Computed values

r2SCAN+rVV10 predicts that the band of the Si-O stretch of OH bonded to Si (2 modes per cell) at the reacting site after the step O-HfI3* + NH3 → O-HfI2(NH2)* + HI (earlier: HfI4 binds at O-H and loses I as HI) on hydroxylated (101) face of α-cristobalite SiO<sub>2</sub> with 4.9 OH nm⁻² present as single silanols (computational cell 1.6 nm² in area) (remark: the product may have lower forms) has a mean length of the stretching bonds of 1.612 Å and a Cartesian force constant between the bond's two atoms (along the bond) of 29.0 eV/Å².